## β-Si3N4, H-H pair (H_i–H_i), charge -1, spin 1/2, about Cs symmetry, nucleus: N with 3 Si at 1.70 to 1.74 Å, 1.74 Å from the atom with the most spin
DD-PBE0 on HSE06 geometries results
remark: this charge is never the stable one
a_iso(¹⁴N): 64.0 MHz
¹⁴N dipolar HFCC A_dip (A∥ = A_iso + 2A_dip): 3.08 MHz
¹⁴N NQCC: -1.86 MHz
Voronoi spin population of the atom: 0.089 electrons

## sinoite (Si2N2O), Al-vacancy pair (Al_Si–v_N), charge +1, spin 1/2, about C1 symmetry, nucleus: N with 3 Si at 1.69 to 1.75 Å, 3.23 Å from the atom with the most spin
DD-PBE0 on HSE06 geometries results
remark: this charge is never the stable one; not fully relaxed
a_iso(¹⁴N): 11.5 MHz
¹⁴N dipolar HFCC A_dip (A∥ = A_iso + 2A_dip): 4.71 MHz
¹⁴N NQCC: -1.83 MHz
Voronoi spin population of the atom: 0.085 electrons

## wurtzite GaN (space group P63mc), interstitial Ti, charge +1, spin 3/2, about C3v symmetry, nucleus: N with 4 Ga at 1.92 to 2.05 Å and 1 Ti at 2.18 Å, 2.18 Å from the atom with the most spin, mean of 3 alike
HSE06 hybrid DFT results
remark: the ground state is unsure
a_iso(¹⁴N): 2.08 MHz
¹⁴N dipolar HFCC A_dip (A∥ = A_iso + 2A_dip): -0.91 MHz
¹⁴N NQCC: 0.24 MHz
η_EFG: 0.48
Voronoi spin population of the atom: 0.130 electrons
net s-electron spin within the atom's projector augmented-wave sphere: 0.003 electrons

## monoclinic HfO2 (space group P21/c), F-N pair (F_O–N_O), charge +1, spin 1/2, on the O site with 3 Hf at a mean 2.08 Å and the O site with 3 Hf at a mean 2.08 Å, about C1 symmetry, nucleus: N with 3 Hf at 2.10 to 2.18 Å, part of the defect and with the most spin
HSE06 hybrid DFT results
remark: this charge is never the stable one
a_iso(¹⁴N): 16.5 MHz
¹⁴N dipolar HFCC A_dip (A∥ = A_iso + 2A_dip): 36.2 MHz
¹⁴N NQCC: 6.65 MHz
η_EFG: 0.08
Voronoi spin population of the atom: 0.848 electrons
net s-electron spin within the atom's projector augmented-wave sphere: 0.016 electrons

## diamond cubic Si (space group Fd-3m), N on Si's site next to Pt on Si's site, charge 0, spin 1/2, about C1 symmetry, nucleus: N with 3 Si at 1.88 Å and 1 Pt at 2.48 Å, part of the defect, 2.48 Å from the atom with the most spin
r2SCAN on HSE06 geometries results
remark: this charge is never the stable one; in a test radical the isotropic part was over 25% off the all-electron value
a_iso(¹⁴N): 0.65 MHz
¹⁴N dipolar HFCC A_dip (A∥ = A_iso + 2A_dip): 0.96 MHz

## 4H-SiC, N-O pair (N_i–O_i), 4H polytype, charge +2, spin 1/2, about Cs symmetry, nucleus: N with 2 C at 1.39 to 1.43 Å and 1 Si at 1.68 Å, part of the defect and with the most spin
r2SCAN on HSE06 geometries results
remark: in a test radical the isotropic part was over 25% off the all-electron value
a_iso(¹⁴N): 23.7 MHz
¹⁴N dipolar HFCC A_dip (A∥ = A_iso + 2A_dip): 18.9 MHz

## wurtzite AlN (space group P63mc), vacancy-H pair (v_Al–H_i), charge -1, spin 1/2, about Cs symmetry, nucleus: N with 4 Al at 1.89 to 1.93 Å, 2.87 Å from the atom with the most spin, mean of 2 alike
HSE06 hybrid DFT results
a_iso(¹⁴N): 4.03 MHz
¹⁴N dipolar HFCC A_dip (A∥ = A_iso + 2A_dip): 2.14 MHz
¹⁴N NQCC: 0.12 MHz
η_EFG: 0.62
Voronoi spin population of the atom: 0.036 electrons
net s-electron spin within the atom's projector augmented-wave sphere: 0.002 electrons

## BN (space group F-43m), interstitial N, charge +1, spin 1, about D2d symmetry, nucleus: N with 1 N at 1.24 Å and 2 B at 1.49 Å, part of the defect and with the most spin, mean of 2 alike
r2SCAN on HSE06 geometries results
remark: in a test radical the isotropic part was over 25% off the all-electron value
a_iso(¹⁴N): 24.5 MHz
¹⁴N dipolar HFCC A_dip (A∥ = A_iso + 2A_dip): 18.8 MHz

## bixbyite In2O3, N incorporated on the O sublattice (N_O), charge +3, spin 1, about C1 symmetry, nucleus: N with 1 O at 1.26 Å and 1 In at 2.32 Å, part of the defect and with the most spin
HSE06 hybrid DFT results
a_iso(¹⁴N): 19.4 MHz
¹⁴N dipolar HFCC A_dip (A∥ = A_iso + 2A_dip): -17.4 MHz
¹⁴N NQCC: 1.93 MHz
η_EFG: 0.10
Voronoi spin population of the atom: 1.226 electrons
net s-electron spin within the atom's projector augmented-wave sphere: 0.028 electrons

## α-quartz SiO2 (space group P3221), N on O's site next to interstitial H, charge -1, spin 1/2, about C1 symmetry, nucleus: N with 1 H at 1.08 Å and 2 Si at 1.67 Å, part of the defect, 1.08 Å from the atom with the most spin
PBEsol on HSE06 geometries results
remark: this charge is never the stable one
a_iso(¹⁴N): 59.6 MHz
¹⁴N dipolar HFCC A_dip (A∥ = A_iso + 2A_dip): 2.97 MHz
¹⁴N NQCC: -2.74 MHz
Voronoi spin population of the atom: 0.070 electrons